An O atom (in C4H11HfO3; bonded to C and Hf; one of 2 alike) of the adsorbed product of the step O-Hf(OEt)3* + H2O → O-Hf(OH)(OEt)2* + EtOH (earlier: Hf(OEt)4 monomer binds at O-H and loses OEt as EtOH) on α-cristobalite SiO2(101) with 4.9 single silanols per nm² (coverage 0.61 per nm²) was studied in r2SCAN+rVV10 (remark: the product may have lower forms), where its interatomic distance between bonded O and C atoms equals 1.41 Å, its interatomic distance between bonded O and Hf atoms equals 1.90 Å and its height relative to the topmost heavy atom of the surface before adsorption equals 2.5 Å.
An O atom (in C2H5O; bonded to C, and to Al and Ru of the surface) of reacted Si(OEt)4 (split into C6H15O3Si (on Al and Ru) and C2H5O (on Al and Ru)) on bare RuAl (110) substrate (θ = 1.00 nm⁻²) was studied in r2SCAN+rVV10 (remark: other products may be lower), where its interatomic distance between bonded O and C atoms equals 1.43 Å, its bond length between adsorbate O and surface Al equals 1.83 Å, its bond length between adsorbate O and surface Ru equals 2.28 Å and its height relative to the topmost heavy atom of the surface before adsorption equals 1.6 Å.